{"formula": "La3B2N4", "case": "(100)-oriented slab, approx. thickness 7 Å, Ce instead of the outermost La", "xc": "PBEsol+D3(BJ)", "net moment [μB per atom]": 0.02}
{"formula": "hexagonal Rh-Co compound RhCo3", "sg": "P6_3/mmc", "case": "(0001) facet, d_slab = 4.1 Å", "xc": "GGA-PBEsol", "net moment [μB per atom]": 1.60}
{"formula": "trigonal Fe-Co-Pt-Ni compound Fe2Co2PtNi", "sg": "P-3m1", "case": "(10-10) facet, d_slab = 14.0 Å", "xc": "r²SCAN+rVV10", "net moment [μB per atom]": 1.85}
{"formula": "rhombohedral scandium vanadium oxide ScVO3", "sg": "R3c", "xc": "r²SCAN", "net moment [μB per atom]": 0.40}
{"formula": "Co2NiAg", "sg": "P4mm", "case": "(110) surface, 7.3 Å film", "xc": "GAM", "net moment [μB per atom]": 1.04}
{"formula": "tetragonal Ta-Co-Ni compound TaCo2Ni", "sg": "I-4m2", "case": "(100) facet, d_slab = 3.6 Å", "xc": "GGA-PBEsol", "net moment [μB per atom]": 0.26}
{"formula": "cubic Hf-Mn-Rh compound Hf2MnRh", "sg": "Fm-3m", "case": "(110) facet, d_slab = 11.2 Å", "xc": "EV93", "net moment [μB per atom]": 0.25}
{"formula": "monoclinic titanium manganese oxide TiMnO4", "sg": "P2/c", "xc": "r²SCAN+rVV10", "remark": "not the ground state", "net moment [μB per atom]": 0.50}
{"formula": "VAlF5", "sg": "Immm", "case": "(001) surface, 11.3 Å film", "xc": "HSEsol", "net moment [μB per atom]": 0.43}
{"formula": "hexagonal La-Co compound LaCo2", "sg": "P6/mmm", "case": "(11-20) facet, d_slab = 7.8 Å", "xc": "HISS", "remark": "doubtful: the cells may be in different spin or electronic states, so their differences needn't come from the stated change", "net moment [μB per atom]": 0.95}
{"formula": "monoclinic Ti-Pt-Zn compound Ti2Pt3Zn", "sg": "C2/m", "case": "(100) facet, d_slab = 8.2 Å", "xc": "HSE12", "net moment [μB per atom]": 0.09}
{"formula": "tetragonal nickel antimonide Ni8Sb", "sg": "I4/mmm", "case": "(101) facet, d_slab = 12.9 Å", "xc": "r²SCAN", "net moment [μB per atom]": 0.45}
{"formula": "tetragonal V-Fe-Ni-Zn compound V2Fe3NiZn6", "sg": "I4mm", "xc": "r²SCAN", "remark": "doubtful", "net moment [μB per atom]": 0.72}
{"formula": "Ru2Co3", "sg": "C2/m", "case": "(100) surface, 3.6 Å film", "xc": "HSE", "net moment [μB per atom]": 2.20}
{"formula": "monoclinic nickel oxide Ni5O8", "sg": "C2/m", "case": "(100) facet, d_slab = 9.0 Å", "xc": "vdW-DF2", "remark": "not the ground state", "net moment [μB per atom]": 0.30}
{"formula": "tetragonal Co-Pt-Pd-Ni compound CoPtPdNi", "sg": "I-4m2", "xc": "HSE", "net moment [μB per atom]": 1.02}